First-principles data

Task: estimate the PET-OMat-S (machine-learned potential) result for C3Nb2Ta in Immm, No. 71 (uniaxial [001] strain of -2.25%, laterally clamped).
Answer: total energy per atom referenced to zero strain 9.326 meV per atom and applied uniaxial stress (σ > 0 for tension) -12.07 GPa

Task: estimate the DFT (PBEsol) result for ordered Hf0.25Zr0.75O2 in P-4m2, No. 115 (biaxially strained by -1.5% in the (001) plane).
Answer: total energy per atom referenced to zero strain 9.470 meV per atom and average in-plane normal stress (+ tensile, − compressive) -9.096 GPa